Calculated properties

We ran DFT (r2SCAN) on SrTaNO2 (P4mm) and found that its heat of formation is -2.63 eV atom⁻¹. When Pb2SiS4 (P2_1/m) is calculated with optB88-vdW, the heat of formation is -0.82 eV atom⁻¹. We ran PET-OMat-S (machine-learned potential) on strontium gold antimonide (Sr2AuSb) (Fm-3m) and found that its heat of formation is -0.94 eV atom⁻¹. We ran MACE-MPA-0 (machine-learned potential) on the Hf-Ga compound Hf5Ga4 (P6_3/mcm) and found that its heat of formation is -0.48 eV atom⁻¹.